| compound | system | functional | remark | result |
|---|---|---|---|---|
| Si in place of one Ru atom 0.7 Å below the Ru(10-10) surface | - | rev-vdW-DF2 | - | height h of Si above the top atoms of the bare surface -0.63 angstrom; Si off-centering distance 0.06 angstrom; distance from the silicon atom to its nearest ruthenium neighbor 2.60 angstrom; net Bader charge of Si 0.31 e; largest host-lattice atomic displacement u_max 0.02 angstrom |
| Si substituting for one Ni atom at a depth of 0.2 Å in Al/Ni-terminated NiAl(110) | - | rev-vdW-DF2 | - | height h of Si above the top atoms of the bare surface 0.24 angstrom; Si off-centering distance 0.44 angstrom; distance from the silicon atom to its nearest aluminum neighbor 2.59 angstrom; distance from the silicon atom to its nearest nickel neighbor 2.75 angstrom; net Bader charge of Si -1.26 e; largest host-lattice atomic displacement u_max 0.15 angstrom |
| single Si impurity on a lattice site in the uppermost plane of the stepped (211) surface of Ir | - | rev-vdW-DF2 | - | height h of Si above the top atoms of the bare surface -0.11 angstrom; Si off-centering distance 0.11 angstrom; distance from the silicon atom to its nearest iridium neighbor 2.53 angstrom; net Bader charge of Si 0.65 e; largest host-lattice atomic displacement u_max 0.03 angstrom |
| Si_Ta in TaSi2(10-12) (Si termination, depth 3.3 Å) | - | rev-vdW-DF2 | metastable, as a structure with a displaced host atom lies lower | height h of Si above the top atoms of the bare surface -3.16 angstrom; Si off-centering distance 0.78 angstrom; distance between Si and its nearest Si neighbour 2.40 angstrom; distance from the silicon atom to its nearest tantalum neighbor 2.73 angstrom; net Bader charge of Si -0.19 e; largest host-lattice atomic displacement u_max 0.34 angstrom |
| δ-Ni2Si(100) slab in which one Ni atom 4.4 Å below the Ni-terminated surface is replaced by Si | lattice constants ordered b < a < c | rev-vdW-DF2 | - | height h of Si above the top atoms of the bare surface -4.30 angstrom; Si off-centering distance 0.40 angstrom; distance from the silicon atom to its nearest nickel neighbor 2.31 angstrom; distance between Si and its nearest Si neighbour 2.56 angstrom; net Bader charge of Si 0.36 e; largest host-lattice atomic displacement u_max 0.27 angstrom |
| Si in place of one Ta atom 2.2 Å below the Ta(110) surface | - | rev-vdW-DF2 | - | height h of Si above the top atoms of the bare surface -2.49 angstrom; Si off-centering distance 0.25 angstrom; distance from the silicon atom to its nearest tantalum neighbor 2.72 angstrom; net Bader charge of Si -0.89 e; largest host-lattice atomic displacement u_max 0.19 angstrom |
| Si in place of one Al atom in the top plane of the Al-terminated Al3Ti(110) surface | - | rev-vdW-DF2 | - | height h of Si above the top atoms of the bare surface -0.20 angstrom; Si off-centering distance 0.20 angstrom; distance from the silicon atom to its nearest aluminum neighbor 2.50 angstrom; distance from the silicon atom to its nearest titanium neighbor 2.70 angstrom; net Bader charge of Si -1.65 e; largest host-lattice atomic displacement u_max 0.06 angstrom |
| substitutional Si at the Ti site 1.3 Å below the Al-terminated γ-TiAl(110) surface | 4-atom cell indexing | rev-vdW-DF2 | - | height h of Si above the top atoms of the bare surface -1.10 angstrom; Si off-centering distance 0.21 angstrom; distance from the silicon atom to its nearest titanium neighbor 2.66 angstrom; distance from the silicon atom to its nearest aluminum neighbor 2.71 angstrom; net Bader charge of Si -1.46 e; largest host-lattice atomic displacement u_max 0.18 angstrom |
| interstitial Si in the subsurface of Al-terminated θ-CuAl2(001) | 1.4 Si atoms/nm², lowest-energy site 2.15–4.3 Å below the surface | rev-vdW-DF2 | a whole plane shifted sideways, so it may depend on the slab's size; metastable, as a structure with a displaced host atom lies lower | height h of Si above the top atoms of the bare surface -2.57 angstrom; distance from the silicon atom to its nearest aluminum neighbor 2.48 angstrom; distance from the silicon atom to its nearest copper neighbor 2.50 angstrom; net Bader charge of Si -1.50 e |
| Si_Ni in NiSi2(111) (Si termination, depth 3.8 Å) | - | rev-vdW-DF2 | - | height h of Si above the top atoms of the bare surface -3.71 angstrom; Si off-centering distance 0.10 angstrom; distance between Si and its nearest Si neighbour 2.46 angstrom; net Bader charge of Si -0.08 e; largest host-lattice atomic displacement u_max 0.24 angstrom |
| Si in place of one Ti atom 4.7 Å below the Si-terminated C54-TiSi2(111) surface | a < b < c setting | rev-vdW-DF2 | the clean surface is partly reconstructed | height h of Si above the top atoms of the bare surface -4.98 angstrom; Si off-centering distance 0.49 angstrom; distance between Si and its nearest Si neighbour 2.42 angstrom; distance from the silicon atom to its nearest titanium neighbor 2.77 angstrom; net Bader charge of Si -0.07 e; largest host-lattice atomic displacement u_max 0.23 angstrom |
| Si_Pt in PtSi(011) (Si termination, depth 4.0 Å) | lattice constants ordered b < a < c | rev-vdW-DF2 | - | height h of Si above the top atoms of the bare surface -3.98 angstrom; Si off-centering distance 0.27 angstrom; distance between Si and its nearest Si neighbour 2.35 angstrom; distance from the silicon atom to its nearest platinum neighbor 2.53 angstrom; net Bader charge of Si 0.36 e; largest host-lattice atomic displacement u_max 0.34 angstrom |
| Mo(111) slab with a single Si-for-Mo substitution at 2.5 Å depth | - | rev-vdW-DF2 | run without spin, though it may be magnetic | height h of Si above the top atoms of the bare surface -2.55 angstrom; Si off-centering distance 0.10 angstrom; distance from the silicon atom to its nearest molybdenum neighbor 2.47 angstrom; net Bader charge of Si -0.27 e; largest host-lattice atomic displacement u_max 0.08 angstrom |
| Si(ads) on the Rh (111) facet | Si coverage 1.8 atoms/nm², lowest-energy site | rev-vdW-DF2 | - | height h of Si above the top atoms of the bare surface 1.69 angstrom; distance from the silicon atom to its nearest rhodium neighbor 2.32 angstrom; net Bader charge of Si 0.80 e |
| W(110) slab with a single Si-for-W substitution at 4.4 Å depth | - | rev-vdW-DF2 | - | height h of Si above the top atoms of the bare surface -4.49 angstrom; Si off-centering distance 0.08 angstrom; distance from the silicon atom to its nearest tungsten neighbor 2.70 angstrom; net Bader charge of Si -0.27 e; largest host-lattice atomic displacement u_max 0.05 angstrom |
| one Si atom filling a single Al vacancy 4.9 Å beneath the Al/Sc-terminated (111) facet of Al3Sc | - | rev-vdW-DF2 | - | height h of Si above the top atoms of the bare surface -4.95 angstrom; Si off-centering distance 0.03 angstrom; distance from the silicon atom to its nearest scandium neighbor 2.79 angstrom; distance from the silicon atom to its nearest aluminum neighbor 2.90 angstrom; net Bader charge of Si -1.39 e; largest host-lattice atomic displacement u_max 0.11 angstrom |
| Si in place of one Zr atom 4.6 Å below the Si-terminated ZrSi2(021) surface | axes c < a < b | rev-vdW-DF2 | metastable, as a structure with a displaced host atom lies lower | height h of Si above the top atoms of the bare surface -3.96 angstrom; Si off-centering distance 0.76 angstrom; distance between Si and its nearest Si neighbour 2.49 angstrom; net Bader charge of Si 0.00 e; largest host-lattice atomic displacement u_max 0.35 angstrom |
| Si in place of one Ti atom in the top plane of the Ti(0001) surface | - | rev-vdW-DF2 | magnetic, but relaxed without spin | height h of Si above the top atoms of the bare surface 0.10 angstrom; Si off-centering distance 0.10 angstrom; distance from the silicon atom to its nearest titanium neighbor 2.80 angstrom; net Bader charge of Si -1.52 e; largest host-lattice atomic displacement u_max 0.13 angstrom |
| Si substituting for one Rh atom at a depth of 2.3 Å in Al/Rh-terminated RhAl(110) | - | rev-vdW-DF2 | metastable, as a structure with a displaced host atom lies lower | height h of Si above the top atoms of the bare surface -1.68 angstrom; Si off-centering distance 0.62 angstrom; distance from the silicon atom to its nearest rhodium neighbor 2.45 angstrom; distance from the silicon atom to its nearest aluminum neighbor 2.61 angstrom; net Bader charge of Si -0.22 e; largest host-lattice atomic displacement u_max 0.56 angstrom |
| Si in place of one Mo atom 1.1 Å below the Si-terminated tetragonal MoSi2(112) surface | Si displaced from the lattice site after relaxation | rev-vdW-DF2 | a host atom moved far off its site | height h of Si above the top atoms of the bare surface -0.34 angstrom; Si off-centering distance 1.31 angstrom; distance between Si and its nearest Si neighbour 2.37 angstrom; net Bader charge of Si -0.10 e; largest host-lattice atomic displacement u_max 1.22 angstrom |
| Si in place of one Co atom 0.1 Å below the Co/Si-terminated CoSi(100) surface | - | rev-vdW-DF2 | run without spin, though it may be magnetic | height h of Si above the top atoms of the bare surface 0.13 angstrom; Si off-centering distance 0.27 angstrom; distance between Si and its nearest Si neighbour 2.38 angstrom; distance from the silicon atom to its nearest cobalt neighbor 2.50 angstrom; net Bader charge of Si -0.05 e; largest host-lattice atomic displacement u_max 0.24 angstrom |